Within PBE0, Cs₂MgHgF₆ (Fm3̄m) is found to have a computed smallest valence-to-conduction band separation at the same k-point of 5.82 eV, a crystallographic density D_x of 5.96 g/cm3 and an E_compound − E_competing phases of 10 meV/atom.
Within r2SCAN+U+rVV10, NaMnO2 (P21/c) is found to have a computed smallest valence-to-conduction band separation at the same k-point of 1.33 eV.
Within HSE06 hybrid DFT, RbTlMo₂O₈ (P3̄) is found to have a computed smallest valence-to-conduction band separation at the same k-point of 4.73 eV.
Pb₂CdO₂Br₂ (C2/m) was studied in HSE06 hybrid DFT, where its computed smallest valence-to-conduction band separation at the same k-point equals 3.31 eV.
Within HSE06 hybrid DFT, BaPb(CO₃)₂ (Pm) is found to have a computed smallest valence-to-conduction band separation at the same k-point of 5.34 eV.
Within HSE06 hybrid DFT, NaFe₄S₄ (Cmmm) is found to have a computed smallest valence-to-conduction band separation at the same k-point of 0.79 eV.
Mn₂GeTe₃ (P6₃/mmc) was studied in HSE06 hybrid DFT, where its computed smallest valence-to-conduction band separation at the same k-point equals 1.49 eV.
Within HSE06 hybrid DFT, K₂VAsO₅ (Pma2) is found to have a computed smallest valence-to-conduction band separation at the same k-point of 1.91 eV.
Within HSE06 hybrid DFT, LaYS₂I₂ (P2/c) is found to have a computed smallest valence-to-conduction band separation at the same k-point of 3.81 eV.
La₂SeF₄ (R3̄m) was studied in HSE06 hybrid DFT, where its computed smallest valence-to-conduction band separation at the same k-point equals 4.30 eV.
Within r2SCAN+U, V₄O₉(OH) (Aem2) is found to have a computed smallest valence-to-conduction band separation at the same k-point of 0.87 eV.
Within HSE06 hybrid DFT, CsTcO(OH)F2 (Pnma) is found to have a computed smallest valence-to-conduction band separation at the same k-point of 3.18 eV and a crystallographic density D_x of 4.97 g/cm3.
Within HSE06 hybrid DFT, NaBaAs (P6̄2m) is found to have a computed smallest valence-to-conduction band separation at the same k-point of 1.36 eV.
Rb₂LiNbS₄ (Fddd) was studied in HSE06 hybrid DFT, where its computed smallest valence-to-conduction band separation at the same k-point equals 3.28 eV.
Mg₂AlSi₂N₅ (Cmc2₁) (spin polarisation off) was studied in r2SCAN meta-GGA, where its computed smallest valence-to-conduction band separation at the same k-point equals 3.74 eV.
Within HSE06+D3, Y₂BiO₄Cl (P4/mmm) is found to have a computed smallest valence-to-conduction band separation at the same k-point of 3.48 eV and a crystallographic density D_x of 5.95 g/cm3.